First-principles data

a Pca2_1 Hf0.5Zr0.5O2 (101) slab in vacuum (4 cation layers) (polarization along c, alternating Hf and Zr planes, 1×2 supercell, 1 O²⁻ moved from the negative to the positive surface per 74 Å² cell) was studied in r2SCAN+rVV10 (remark: not checked against measurements; it may have no barrier to the lower form; only metastable; the k-mesh can miss a band edge), where its ionisation energy (polarization's positive face) equals 6.29 eV, its ionisation energy (polarization's negative face) equals 6.12 eV, its electron affinity (polarization's positive face) equals 2.45 eV, its electron affinity (polarization's negative face) equals 2.28 eV and its calculated band gap (counting any surface states) equals 3.84 eV.
a Pca2_1 HfO2 (111) slab in vacuum (3 cation layers) (polar direction c, 45 Å² surface cell with 1 H⁺ attached to the negative face and 1 OH⁻ to the positive face) was studied in one-shot HSE06 on r2SCAN+rVV10 orbitals and geometries (remark: this method missed its lab check; sensitive to the arrangement of H; the k-mesh can miss a band edge), where its ionisation energy (from the bulk band edge, polarization's positive face) equals 7.78 eV and its ionisation energy (from the bulk band edge, polarization's negative face) equals 7.40 eV.
a Pca2_1 ZrO2 (101) slab in vacuum (8 cation layers) (polar axis along c, under +1.5% biaxial strain, clean surfaces) was studied in one-shot HSE06 on r2SCAN+rVV10 orbitals and geometries (remark: this method missed its lab check; it may have no barrier to the lower form; only metastable; the k-mesh can miss a band edge), where its ionisation energy (from the bulk band edge, polarization's positive face) equals 6.61 eV and its ionisation energy (from the bulk band edge, polarization's negative face) equals 7.87 eV.